YBi<sub>2</sub>FeO<sub>6</sub> (#146) | PBE | formation energy -1.8 eV per atom
Au<sub>2</sub>CuSn<sub>3</sub> (#12) | LDA (remark: doubtful: it includes the strain energy of another functional's geometry) | formation energy -0.2 eV per atom
TaSiC<sub>2</sub> (#156) | PET-MAD-S 1.6 (machine-learned potential) | lowest ω<sub>opt</sub>(Γ) (< 0 if imaginary) 83.60 1/cm
AgCu3Au2Sn2 (Amm2), on the lattice of AgCu3Ni2Sn2 | PBE | electronic density of states near the Fermi level (within about 0.2 eV) 0.250 states/eV per atom
ZnTiO3 (Pna21), -1.5% biaxial strain in the (001) plane | PBE | lowest ω<sub>opt</sub>(Γ) (< 0 if imaginary) 82.14 1/cm
ordered Zr<sub>0.4</sub>Ti<sub>0.6</sub>N (#12), (001)-plane biaxial strain: -1.5% | PBE | electronic density of states near the Fermi level (within about 0.2 eV) 0.409 states/eV per atom | E<sub>strain</sub> 8.363 meV atom⁻¹ | average in-plane stress (tensile positive) -8.407 GPa
AgVOF<sub>4</sub> (#14) | PBE+U | lattice parameter a 5.823 Å | cell length b 5.324 Å | lattice parameter c 14.24 Å | lattice parameter β (conventional cell) 100.5 degrees
In<sub>2</sub>AlAs<sub>3</sub> (#6), uniaxial strain ε = -2.4% along [100] | r2SCAN | hole conductivity effective mass (directional harmonic mean) 0.155 m0 | E<sub>strain</sub> 4.283 meV atom⁻¹ | σ<sub>uniaxial</sub> (tensile > 0) -2.117 GPa
ordered Mg<sub>0.5</sub>Cd<sub>0.25</sub>Zn<sub>0.25</sub>O (#123), (001)-plane biaxial strain: +3% | HSE06 | calculated smallest direct gap 3.624 eV
WPtS<sub>2</sub>Se<sub>2</sub> (#12), under 2 GPa | rVV10 | mean atomic volume 20 Å³/atom
ordered Ga<sub>0.6</sub>Al<sub>0.4</sub>N (#160) | LDA | electron band mass 0.24 m0
cubic perovskite lanthanum aluminium oxide, (001)-plane biaxial strain: +1% | PBE | lowest ω<sub>opt</sub>(Γ) (< 0 if imaginary) 127.2 1/cm